DFT results

## Ag₂AuTe₂ (space group C2/m)
DFT-r2SCAN results
N(E) within ~0.2 eV of E_F: 0.233 states/eV per atom

## CS₂ (space group P4₂/mnm)
HLE16 results
remark: doubtful
harmonic mean of the directional hole effective masses: 1.866 mₑ

## NaScPb2O6 (space group R3)
DFT-PBEsol results
VRH shear modulus G: 49.78 GPa
isotropic Young's modulus in the Voigt–Reuss–Hill (VRH) scheme: 129.9 GPa
elastic stiffness c11: 191.2 GPa
elastic stiffness c12: 94.74 GPa
elastic stiffness c13: 70.51 GPa

## NbTaCrN₃ (space group P3m1)
DFT-HSE06 results
total magnetic moment per atom: 0.33 Bohr magnetons per atom